Simulation summary

- zinc-blende GaAs (F-43m), W on Ga's site, in its lowest form at each charge: HSE06 hybrid DFT change in formation energy at a hydrostatic volume change of -1.5% (charge +1, Fermi level at the valence band top) 35 meV, change in formation energy at a hydrostatic volume change of +1.5% (charge +1, Fermi level at the valence band top) -32 meV, change in formation energy at -2% biaxial strain in the (001) plane in the most favourable orientation (charge +1, Fermi level at the valence band top) 125 meV, change in formation energy at +2% biaxial strain in the (001) plane in the most favourable orientation (charge +1, Fermi level at the valence band top) 82 meV, change in formation energy at -1% strain under uniaxial stress along [110] in the most favourable orientation (charge +1, Fermi level at the valence band top) 70 meV, change in formation energy at +1% strain under uniaxial stress along [110] in the most favourable orientation (charge +1, Fermi level at the valence band top) 20 meV
- monoclinic hafnium oxide (P21/c, no. 14), Ni_{i}, in its lowest form at each charge: HSE06 hybrid DFT (remark: not checked against measurements) change in formation energy at a hydrostatic volume change of -1.5% (charge 0) 96 meV, change in formation energy at a hydrostatic volume change of +1.5% (charge 0) -90 meV, change in formation energy at -2% biaxial strain in the (001) plane (charge 0) 263 meV, change in formation energy at +2% biaxial strain in the (001) plane (charge 0) -220 meV, change in formation energy at -1% strain under uniaxial stress along [100] (charge 0) 14 meV, change in formation energy at +1% strain under uniaxial stress along [100] (charge 0) -12 meV